DFT (r2SCAN) predicts that the B27-titanium monoboride (112) surface has a specific surface energy of 3.3 J/m2. DFT (r2SCAN) gives the CaLaAlO4 (001) surface (space group I4mm, no. 107) (remark: may be polar) a specific surface energy of 1.3 J/m2. DFT (r2SCAN) gives the Hf2OsC (10-14) surface (space group R-3m, no. 166) a specific surface energy of 1.7 J/m2. DFT-PBEsol gives the ordered Hf0.5Zr0.5Ni3 (311) surface (space group Fm-3m, no. 225) (no spin) a specific surface energy of 2.5 J/m2. DFT (r2SCAN) predicts that the ZrIr (111) surface (space group Cmcm, no. 63) has a specific surface energy of 1.9 J/m2. r²SCAN+rVV10 predicts that the (101) surface of Cu2Hg2CdBe3Al2Te10 (space group C2) has a specific surface energy of 0.5 J/m2. r²SCAN+rVV10 gives the Pb3SnTe4 (100) surface (space group Pmm2, no. 25) a specific surface energy of 0.4 J/m2. DFT (r2SCAN) gives the (01-12) surface of Mn3CoSi4 (space group R3) a specific surface energy of 1.8 J/m2. DFT (r2SCAN) gives a (11-1) slab of La2O2(O2) (space group C2/m, no. 12) a specific surface energy of 0.7 J/m2. DFT (r2SCAN) gives the (11-1) surface of B4C (space group Cm) (remark: may be polar) a specific surface energy of 3.5 J/m2. DFT (r2SCAN) gives the IrGe2 (201) surface (space group Cmce, no. 64) a specific surface energy of 1.2 J/m2. DFT (r2SCAN) gives the AgAlSnSe4 (121) surface (space group I-4, no. 82) a specific surface energy of 0.5 J/m2. DFT (r2SCAN) gives the (105) surface of AcNi2As2 (space group I4/mmm) (no spin) a specific surface energy of 0.8 J/m2. DFT-PBEsol gives the (10-3) surface of RbLa4InTe4 (space group P2/m) a specific surface energy of 0.5 J/m2. DFT (r2SCAN) gives the Be2SiS2Br4 (150) surface (space group Ibam, no. 72) a specific surface energy of 0.0 J/m2. DFT (r2SCAN) gives the B5C2N5 (100) surface (space group Pmma, no. 51) a specific surface energy of 0.0 J/m2.